Simulation summary

The (010) surface of GeS2 (Fdd2) (15.0 Å film) was studied in HSE06, where its electron affinity equals 4.25 eV.
Within LDA, a sheet of HgTlF6 (P-1) (2 layers) is found to have a work function of 9.14 eV.
Within PBEsol, InCdRbI₅Br (#1) is found to have a mean electron effective mass of 0.50 m_e.
WTe2 (Pnma) was studied in OFR2, where its density of states within about 0.4 eV of the Fermi level equals 0.254 states/eV per atom.